r2SCAN+rVV10 run on rutile TiO2 with 1 Ti replaced by Ba and 1 oxygen vacancy in a supercell of 8 formula units, lowest arrangement found, stress-free, space group Cm, the ideal rutile cell's axes a ≤ b (remark: this method missed its lab check; the rutile cell is partly reconstructed; undoped rutile TiO2 comes out much too soft) finished: a-axis soft-mode frequency = 240 cm^-1, soft-mode frequency along the b axis = 240 cm^-1, soft-mode frequency along the c axis = 212 cm^-1, fraction of the a-axis ionic permittivity due to the soft mode = 0.17, relative contribution of the soft mode to the lattice dielectric constant along b = 0.17, c-axis soft-mode contribution normalized to the c-axis ionic dielectric constant = 0.23
LDA run on perovskite phase of BaZrO3, (111) film at -2% biaxial strain, space group P-1, pseudocubic axes a ≤ b ≤ c (remark: the same calculation in r2SCAN+rVV10 missed its lab check; r2SCAN+rVV10 missed a lab check of how strain shifts anatase's soft mode) finished: a-axis soft-mode frequency = 120 cm^-1, soft-mode frequency along the b axis = 120 cm^-1, soft-mode frequency along the c axis = 131 cm^-1, fraction of the a-axis ionic permittivity due to the soft mode = 0.31, relative contribution of the soft mode to the lattice dielectric constant along b = 0.14, c-axis soft-mode contribution normalized to the c-axis ionic dielectric constant = 0.30
r2SCAN+rVV10 run on SrTiO3 (perovskite, 4 f.u.) with Mg-for-Ti substitution (×1) and O vacancy (×1), lowest arrangement found, stress-free, space group Pm, pseudocubic axes a ≤ b ≤ c (remark: this method missed its lab check; the cell is polar, so this may be a frozen ferroelectric's response; omits the quantum motion that keeps real SrTiO3 non-polar) finished: a-axis soft-mode frequency = 38 cm^-1, soft-mode frequency along the b axis = 77 cm^-1, soft-mode frequency along the c axis = 38 cm^-1, fraction of the a-axis ionic permittivity due to the soft mode = 0.11, relative contribution of the soft mode to the lattice dielectric constant along b = 0.27, c-axis soft-mode contribution normalized to the c-axis ionic dielectric constant = 0.37
PBEsol run on TiO2 (rutile phase, 8-f.u. supercell, 5 Ti replaced with Zr), one quasi-random cell, stress-free, space group Imm2, the ideal rutile cell's axes a ≤ b (remark: the same calculation in r2SCAN+rVV10 missed its lab check; the cell is polar, so this may be a frozen ferroelectric's response; undoped rutile TiO2 comes out much too soft) finished: a-axis soft-mode frequency = 166 cm^-1, soft-mode frequency along the b axis = 166 cm^-1, soft-mode frequency along the c axis = 173 cm^-1, fraction of the a-axis ionic permittivity due to the soft mode = 0.44, relative contribution of the soft mode to the lattice dielectric constant along b = 0.44, c-axis soft-mode contribution normalized to the c-axis ionic dielectric constant = 0.25
PBEsol run on rutile TiO2 with 1 Ti replaced by Ba and 1 oxygen vacancy in a supercell of 12 formula units, lowest arrangement found, stress-free, space group P1, the ideal rutile cell's axes a ≤ b (remark: the same calculation in r2SCAN+rVV10 missed its lab check; the rutile cell is probably only metastable; the rutile cell is partly reconstructed; the rutile cell can't hold a distortion that may lower it; the cell is polar, so this may be a frozen ferroelectric's response; undoped rutile TiO2 comes out much too soft) finished: a-axis soft-mode frequency = 161 cm^-1, soft-mode frequency along the b axis = 160 cm^-1, soft-mode frequency along the c axis = 99 cm^-1, fraction of the a-axis ionic permittivity due to the soft mode = 0.20, relative contribution of the soft mode to the lattice dielectric constant along b = 0.14, c-axis soft-mode contribution normalized to the c-axis ionic dielectric constant = 0.15
r2SCAN+rVV10 run on TiO2 (rutile), (110) film at 0% biaxial strain, space group P42/mnm, the ideal rutile cell's axes a ≤ b (remark: this method missed its lab check; r2SCAN+rVV10 missed a lab check of how strain shifts anatase's soft mode; undoped rutile TiO2 comes out much too soft) finished: a-axis soft-mode frequency = 110 cm^-1, soft-mode frequency along the b axis = 110 cm^-1, soft-mode frequency along the c axis = 106 cm^-1, fraction of the a-axis ionic permittivity due to the soft mode = 0.49, relative contribution of the soft mode to the lattice dielectric constant along b = 0.49, c-axis soft-mode contribution normalized to the c-axis ionic dielectric constant = 1
r2SCAN+rVV10 run on rutile TiO2, (111) film strained 50% of the way to the lattice of SnO2, space group Cc, the ideal rutile cell's axes a ≤ b (remark: this method missed its lab check; the cell is polar, so this may be a frozen ferroelectric's response; r2SCAN+rVV10 missed a lab check of how strain shifts anatase's soft mode; undoped rutile TiO2 comes out much too soft) finished: a-axis soft-mode frequency = 94 cm^-1, soft-mode frequency along the b axis = 94 cm^-1, soft-mode frequency along the c axis = 73 cm^-1, fraction of the a-axis ionic permittivity due to the soft mode = 0.22, relative contribution of the soft mode to the lattice dielectric constant along b = 0.22, c-axis soft-mode contribution normalized to the c-axis ionic dielectric constant = 0.58
r2SCAN+rVV10 run on rutile TiO2 with 2 Ti replaced by Al and 1 oxygen vacancy in a supercell of 8 formula units, lowest arrangement found, (101) film at 0% biaxial strain, space group Cm, the ideal rutile cell's axes (remark: this method missed its lab check; r2SCAN+rVV10 missed a lab check of how strain shifts anatase's soft mode; undoped rutile TiO2 comes out much too soft) finished: a-axis soft-mode frequency = 275 cm^-1, soft-mode frequency along the b axis = 275 cm^-1, soft-mode frequency along the c axis = 131 cm^-1, fraction of the a-axis ionic permittivity due to the soft mode = 0.15, relative contribution of the soft mode to the lattice dielectric constant along b = 0.15, c-axis soft-mode contribution normalized to the c-axis ionic dielectric constant = 0.22
r2SCAN+rVV10 run on perovskite phase of BiScO3, stress-free, space group R3c, pseudocubic axes a ≤ b ≤ c (remark: this method missed its lab check; the cell is polar, so this may be a frozen ferroelectric's response) finished: a-axis soft-mode frequency = 76 cm^-1, soft-mode frequency along the b axis = 76 cm^-1, soft-mode frequency along the c axis = 76 cm^-1, fraction of the a-axis ionic permittivity due to the soft mode = 0.22, relative contribution of the soft mode to the lattice dielectric constant along b = 0.22, c-axis soft-mode contribution normalized to the c-axis ionic dielectric constant = 0.30
LDA run on Ca2HfO4 member of the Ruddlesden-Popper homologous series, (001) film at 0% biaxial strain, space group Pbca, the ideal Ruddlesden-Popper cell's axes a ≤ b (remark: the same calculation in r2SCAN+rVV10 missed its lab check; r2SCAN+rVV10 missed a lab check of how strain shifts anatase's soft mode) finished: a-axis soft-mode frequency = 89 cm^-1, soft-mode frequency along the b axis = 89 cm^-1, soft-mode frequency along the c axis = 191 cm^-1, fraction of the a-axis ionic permittivity due to the soft mode = 0.14, relative contribution of the soft mode to the lattice dielectric constant along b = 0.14, c-axis soft-mode contribution normalized to the c-axis ionic dielectric constant = 0.27
LDA run on perovskite SrTiO3 with 1 Sr replaced by Ba in a supercell of 4 formula units, (001) film clamped to the lattice of SrMoO3, space group Pm, pseudocubic axes a ≤ b (remark: the same calculation in r2SCAN+rVV10 missed its lab check; for one orientation of the dopants; the cell is polar, so this may be a frozen ferroelectric's response; r2SCAN+rVV10 missed a lab check of how strain shifts anatase's soft mode; omits the quantum motion that keeps real SrTiO3 non-polar) finished: a-axis soft-mode frequency = 102 cm^-1, soft-mode frequency along the b axis = 102 cm^-1, soft-mode frequency along the c axis = 98 cm^-1, fraction of the a-axis ionic permittivity due to the soft mode = 0.19, relative contribution of the soft mode to the lattice dielectric constant along b = 0.13, c-axis soft-mode contribution normalized to the c-axis ionic dielectric constant = 0.24
r2SCAN+rVV10 run on anatase TiO2 supercell of 16 formula units with 1 Ti replaced by Ga and 1 H added interstitially, lowest arrangement found, stress-free, space group P1, the ideal anatase cell's axes a ≤ b (remark: this method missed its lab check) finished: a-axis soft-mode frequency = 252 cm^-1, soft-mode frequency along the b axis = 248 cm^-1, soft-mode frequency along the c axis = 326 cm^-1, fraction of the a-axis ionic permittivity due to the soft mode = 0.57, relative contribution of the soft mode to the lattice dielectric constant along b = 0.50, c-axis soft-mode contribution normalized to the c-axis ionic dielectric constant = 0.10
r2SCAN+rVV10 run on a (111) superlattice of perovskite SrTiO3 and LaAlO3, 2 and 2 cation planes in turn, stress-free, space group R3, pseudocubic axes a ≤ b ≤ c (remark: this method missed its lab check; functionals give different space groups; the cell is polar, so this may be a frozen ferroelectric's response; omits the quantum motion that keeps real SrTiO3 non-polar) finished: a-axis soft-mode frequency = 44 cm^-1, soft-mode frequency along the b axis = 155 cm^-1, soft-mode frequency along the c axis = 155 cm^-1, fraction of the a-axis ionic permittivity due to the soft mode = 0.11, relative contribution of the soft mode to the lattice dielectric constant along b = 0.18, c-axis soft-mode contribution normalized to the c-axis ionic dielectric constant = 0.18
PBEsol run on perovskite-type SrTiO3 in which sodium replaces 1 of the strontium atoms and fluorine replaces 1 of the oxygen atoms in 4 formula units, lowest arrangement found, stress-free, space group Cm, pseudocubic axes a ≤ b ≤ c (remark: the same calculation in r2SCAN+rVV10 missed its lab check; the cell is polar, so this may be a frozen ferroelectric's response; its symmetry isn't settled; omits the quantum motion that keeps real SrTiO3 non-polar) finished: a-axis soft-mode frequency = 25 cm^-1, soft-mode frequency along the b axis = 49 cm^-1, soft-mode frequency along the c axis = 226 cm^-1, fraction of the a-axis ionic permittivity due to the soft mode = 0.19, relative contribution of the soft mode to the lattice dielectric constant along b = 0.87, c-axis soft-mode contribution normalized to the c-axis ionic dielectric constant = 0.36
PBEsol run on perovskite SrTiO3 with 4 Sr replaced by Ca in a supercell of 8 formula units, one quasi-random cell, (001) film at -1% biaxial strain, space group Pm, pseudocubic axes a ≤ b (remark: the same calculation in r2SCAN+rVV10 missed its lab check; the perovskite cell's tilts and polarity may come from its cation order; for one orientation of the dopants; the cell is polar, so this may be a frozen ferroelectric's response; r2SCAN+rVV10 missed a lab check of how strain shifts anatase's soft mode; omits the quantum motion that keeps real SrTiO3 non-polar) finished: a-axis soft-mode frequency = 89 cm^-1, soft-mode frequency along the b axis = 40 cm^-1, soft-mode frequency along the c axis = 110 cm^-1, fraction of the a-axis ionic permittivity due to the soft mode = 0.43, relative contribution of the soft mode to the lattice dielectric constant along b = 0.17, c-axis soft-mode contribution normalized to the c-axis ionic dielectric constant = 0.17
r2SCAN+rVV10 run on perovskite phase of LaScO3, (001) film at -3% biaxial strain, space group P21/m, pseudocubic axes a ≤ b (remark: this method missed its lab check; r2SCAN+rVV10 missed a lab check of how strain shifts anatase's soft mode) finished: a-axis soft-mode frequency = 184 cm^-1, soft-mode frequency along the b axis = 151 cm^-1, soft-mode frequency along the c axis = 101 cm^-1, fraction of the a-axis ionic permittivity due to the soft mode = 0.47, relative contribution of the soft mode to the lattice dielectric constant along b = 0.45, c-axis soft-mode contribution normalized to the c-axis ionic dielectric constant = 0.10
r2SCAN+rVV10 run on perovskite phase of SrTiO3, (001) film at +1% biaxial strain, space group Ima2, pseudocubic axes a ≤ b (remark: this method missed its lab check; the cell is polar, so this may be a frozen ferroelectric's response; r2SCAN+rVV10 missed a lab check of how strain shifts anatase's soft mode; omits the quantum motion that keeps real SrTiO3 non-polar) finished: a-axis soft-mode frequency = 33 cm^-1, soft-mode frequency along the b axis = 33 cm^-1, soft-mode frequency along the c axis = 53 cm^-1, fraction of the a-axis ionic permittivity due to the soft mode = 0.32, relative contribution of the soft mode to the lattice dielectric constant along b = 0.33, c-axis soft-mode contribution normalized to the c-axis ionic dielectric constant = 0.12
r2SCAN+rVV10 run on (In + V)-doped rutile TiO2 (8-f.u. cell, Ti sites substituted with 1 In and 1 V), lowest arrangement found, stress-free, space group P1, the ideal rutile cell's axes a ≤ b (remark: this method missed its lab check; the cell is polar, so this may be a frozen ferroelectric's response; undoped rutile TiO2 comes out much too soft) finished: a-axis soft-mode frequency = 91 cm^-1, soft-mode frequency along the b axis = 136 cm^-1, soft-mode frequency along the c axis = 126 cm^-1, fraction of the a-axis ionic permittivity due to the soft mode = 0.12, relative contribution of the soft mode to the lattice dielectric constant along b = 0.17, c-axis soft-mode contribution normalized to the c-axis ionic dielectric constant = 0.11
PBEsol run on rutile TiO2 with 1 La for Ti and 1 Sb for Ti in 8 formula units, lowest arrangement found, stress-free, space group C2, the ideal rutile cell's axes a ≤ b (remark: the same calculation in r2SCAN+rVV10 missed its lab check; the rutile cell is partly reconstructed; functionals give different forms of the rutile cell; the cell is polar, so this may be a frozen ferroelectric's response; undoped rutile TiO2 comes out much too soft) finished: a-axis soft-mode frequency = 229 cm^-1, soft-mode frequency along the b axis = 229 cm^-1, soft-mode frequency along the c axis = 81 cm^-1, fraction of the a-axis ionic permittivity due to the soft mode = 0.16, relative contribution of the soft mode to the lattice dielectric constant along b = 0.16, c-axis soft-mode contribution normalized to the c-axis ionic dielectric constant = 0.48
PBEsol run on superlattice built from repeated rutile TiO2/SiO2 (100) bilayers, 3 and 1 cation planes in turn, stress-free, space group P2/m, the ideal rutile cell's axes (remark: the same calculation in r2SCAN+rVV10 missed its lab check; undoped rutile TiO2 comes out much too soft) finished: a-axis soft-mode frequency = 183 cm^-1, soft-mode frequency along the b axis = 183 cm^-1, soft-mode frequency along the c axis = 91 cm^-1, fraction of the a-axis ionic permittivity due to the soft mode = 0.33, relative contribution of the soft mode to the lattice dielectric constant along b = 0.65, c-axis soft-mode contribution normalized to the c-axis ionic dielectric constant = 0.31
PBEsol run on SrHfO3 (perovskite, 8 f.u.) with 1 Ga-for-Hf and 1 Nb-for-Hf substitutions, lowest arrangement found, stress-free, space group P-1, pseudocubic axes a ≤ b ≤ c (remark: the same calculation in r2SCAN+rVV10 missed its lab check) finished: a-axis soft-mode frequency = 129 cm^-1, soft-mode frequency along the b axis = 179 cm^-1, soft-mode frequency along the c axis = 163 cm^-1, fraction of the a-axis ionic permittivity due to the soft mode = 0.08, relative contribution of the soft mode to the lattice dielectric constant along b = 0.17, c-axis soft-mode contribution normalized to the c-axis ionic dielectric constant = 0.14
r2SCAN+rVV10 run on rutile TiO2 with 4 Ti replaced by Al and 2 oxygen vacancies in a supercell of 12 formula units, lowest arrangement found, stress-free, space group Pmma, the ideal rutile cell's axes a ≤ b (remark: this method missed its lab check; undoped rutile TiO2 comes out much too soft) finished: a-axis soft-mode frequency = 136 cm^-1, soft-mode frequency along the b axis = 136 cm^-1, soft-mode frequency along the c axis = 177 cm^-1, fraction of the a-axis ionic permittivity due to the soft mode = 0.11, relative contribution of the soft mode to the lattice dielectric constant along b = 0.11, c-axis soft-mode contribution normalized to the c-axis ionic dielectric constant = 0.39
LDA run on rutile TiO2 with 2 Ti replaced by B and 1 oxygen vacancy in a supercell of 8 formula units, lowest arrangement found, stress-free, space group P1, the ideal rutile cell's axes a ≤ b (remark: the same calculation in r2SCAN+rVV10 missed its lab check; the rutile cell is probably only metastable; the cell is polar, so this may be a frozen ferroelectric's response; undoped rutile TiO2 comes out much too soft) finished: a-axis soft-mode frequency = 137 cm^-1, soft-mode frequency along the b axis = 137 cm^-1, soft-mode frequency along the c axis = 166 cm^-1, fraction of the a-axis ionic permittivity due to the soft mode = 0.11, relative contribution of the soft mode to the lattice dielectric constant along b = 0.16, c-axis soft-mode contribution normalized to the c-axis ionic dielectric constant = 0.10
LDA run on (Al + F)-doped rutile TiO2 (8-f.u. cell, 1 Ti replaced with Al, 1 O replaced with F), lowest arrangement found, (110) film at -2% biaxial strain, space group Cm, the ideal rutile cell's axes a ≤ b (remark: the same calculation in r2SCAN+rVV10 missed its lab check; the cell is polar, so this may be a frozen ferroelectric's response; r2SCAN+rVV10 missed a lab check of how strain shifts anatase's soft mode; undoped rutile TiO2 comes out much too soft) finished: a-axis soft-mode frequency = 76 cm^-1, soft-mode frequency along the b axis = 76 cm^-1, soft-mode frequency along the c axis = 288 cm^-1, fraction of the a-axis ionic permittivity due to the soft mode = 0.24, relative contribution of the soft mode to the lattice dielectric constant along b = 0.24, c-axis soft-mode contribution normalized to the c-axis ionic dielectric constant = 0.54